Calculated properties

Within r2SCAN, an O atom (bonded to 1 In and 2 Ga; 3.87 Å from the defect) at interstitial H (charge -1; as a hydroxyl; nearest metals Zn at 2.5 Å, In at 2.7 Å, In at 2.7 Å, Zn at 3.1 Å and In at 3.3 Å) in a-InGaZnO₄ at a low density of 5.24 g/cm³ (remark: such values missed their lab check; a learned potential made the glass; it may ionize in a larger cell; metals trap two of the electrons, and in HSE06 such forms are almost never as stable as charge +1; includes a lasting rearrangement of the glass) is found to have a quadrupole coupling C_Q of ¹⁷O of 4.88 MHz and a field-gradient asymmetry η of 0.72.